{"compound": "amorphous ternary oxide containing gallium and zinc in a mole ratio of 1 to 1", "system": "O atom (bonded to 2 Ga and 1 Zn; 3.76 Å from the defect) at interstitial H (charge +1; as a hydroxyl; nearest metals Ga at 2.4 Å, Ga at 2.5 Å, Zn at 2.8 Å, Zn at 2.8 Å and Ga at 3.0 Å)", "method": "LAK on r²SCAN geometries", "remark": "such values missed their lab check; a learned potential made the glass", "oxygen-17 quadrupolar coupling C_Q [MHz]": 5.70}